## Cs2V2O5 (C2/m, monoclinic)
r2SCAN+U results
mean Bader charge on cesium atoms: 0.85 e
mean Bader charge on vanadium atoms: 2.10 e
mean Bader charge on oxygen atoms: -1.18 e

## vysotskite (palladium monosulfide) (P42/m, tetragonal)
DFT-r2SCAN results
mean Bader charge on palladium atoms: 0.40 e
mean Bader charge on sulfur atoms: -0.40 e

## Ti6ZnSn (Pm-3, cubic)
DFT-r2SCAN results
mean Bader charge on titanium atoms: 0.58 e
mean Bader charge on zinc atoms: -1.63 e
mean Bader charge on tin atoms: -1.83 e

## Pa3N4Se (P4/mmm, tetragonal)
DFT-r2SCAN results
mean Bader charge on protactinium atoms: 2.45 e
mean Bader charge on nitrogen atoms: -1.54 e
mean Bader charge on selenium atoms: -1.20 e